Calculated properties

crystal, space group, system, method, result
Ge3Si2C, No. 8, "As incorporated on the Ge sublattice (next to 1 C), 1 in every 18 substituted", DFT (PBEsol), "near-Fermi-level density of states (DOS, window half-width ≈ 0.4 eV) 0.127 states/eV per atom"
W3NbC3, Cm, -, DFT (r2SCAN), cell volume per atom 11.5 Å^3/atom
Ta2Ti2PN3, I4/mmm, -, PBE+rVV10L, "near-Fermi-level density of states (DOS, window half-width ≈ 0.4 eV) 0.511 states/eV per atom"
(001) rutile-type calcium bromide surface, No. 136, 6.6 Å thick film, hybrid DFT (HSE06), conduction band minimum below the vacuum level 1.90 eV
PdSeS, No. 14, "neutral interstitial H, 24-atom supercell", rVV10, largest displacement magnitude among host-lattice atoms 0.180 Å
TaTiSi2, Cmmm, "neutral Ta vacancy, 32-atom cell, from the pure elements", DFT (PBE), formation energy 1.64 eV
WAl5, P6322, "neutral Al vacancy (site 2 of 3), 36-atom cell, Al-rich", DFT (PBEsol), formation energy 1.94 eV
GaInSc2O6, No. 8, "neutral antisite Ga on the Sc sublattice (site 2 of 2), 30-atom supercell", r2SCAN+D3(BJ)-ATM, calculated width of the largest electronic gap close to EF 3.564 eV; calculated ε(lowest unoccupied) − ε(highest occupied) 3.564 eV